Computed values

According to HSE06, SrCa2MgPb2 (space group Pmn2_1, no. 31) (remark: doubtful: the step to a band edge, which was taken from another method's bands, may not hold here) has a calculated energy gap of 0.00 eV.

According to vdW-DF-C09, the Si_Ge^{0} defect (next to 4 Si) in SnSi2Ge3 (space group P3m1, no. 156) (relative to the pure elements, supercell of 24 atoms) (remark: doubtful: it includes the strain energy of another functional's geometry) has a formation energy E_f of 0.01 eV.

According to PBE, CoRhAl4 (space group R-3m, no. 166) has a volume of 15.9 Å^3/atom.

At the LDA level, the (001) surface of rock-salt RbCl (space group Fm-3m) (16.7 Å film) shows a calculated energy gap of 4.50 eV. Experimentally, bulk RbCl (NaCl type, Fm-3m) has a band gap of 8.2 eV.

According to PBEsol, the Si_Ga defect in a sheet of GaSe (biaxially strained in plane by +2%, doped at 1 in 18) (remark: doubtful) has a work function Φ of 3.86 eV.

At the PBEsol level, the VReB4(11-20) surface (space group P-6m2, no. 187) (5.7 Å thick film) shows a mean NN distance of 1.835 Å, a film thickness (nucleus to nucleus) of 4.109 Å and a shortest nearest-neighbor distance of 1.644 Å.

According to PBE, the BaMg2Sb2(10-11) surface (space group P-3m1, no. 164) (14.9 Å thick film) has a mean NN distance of 2.971 Å, a film thickness (nucleus to nucleus) of 14.35 Å and a shortest nearest-neighbor distance of 2.735 Å.

At the r2SCAN level, the V_O^{0} defect (site 4 of 6) in MgSnO2 (space group Pm, no. 6) (relative to the pure elements, supercell of 24 atoms) (remark: doubtful: it includes the strain energy of another functional's geometry) shows a formation energy E_f of 4.45 eV.

At the LDA level, the Li2AgPd(110) surface (space group Fm-3m, no. 225) (4.2 Å thick film) shows a mean NN distance of 2.630 Å, a film thickness (nucleus to nucleus) of 2.830 Å and a shortest nearest-neighbor distance of 2.623 Å.

According to r2SCAN, the Ta_Nb defect in NbWSe3Te (space group P3m1, no. 156) (1 of 4 replaced) (remark: doubtful: it includes the strain energy of another functional's geometry) has a substitution energy of 0.23 eV.

According to PET-OMat-S (machine-learned potential), Ga4P2AsSb (space group R3m, no. 160) has a volume of 23.8 Å^3/atom.

According to PBEsol, the N_As defect (site 5 of 6) in In7GaAs8 (space group Pmm2, no. 25) (1 of 16 replaced) has a substitution energy of 1.54 eV.

At the PBEsol level, CaAlAs (space group P3m1, no. 156) shows a volume of 23.9 Å^3/atom.

According to PET-OMat-S (machine-learned potential), TiVO4 (space group Cmmm, no. 65) has a volume of 10.5 Å^3/atom.

According to PBE, CuAu-ordered Ga2AsP (space group P-4m2, no. 115) has a mass per unit volume of 4.582 g/cm^3, a mean NN distance of 2.420 Å, a mean interatomic distance between phosphorus and its 4 nearest neighbouring atoms of 2.405 Å and a mean interatomic distance between arsenic and its 4 nearest neighbouring atoms of 2.465 Å.

At the MACE-MPA-0 (machine-learned potential) level, the V_Ta^{0} defect in ferroelectric LiTaO3 (space group R3c, no. 161) (relative to the pure elements, supercell of 40 atoms) shows a formation energy E_f of 17.42 eV.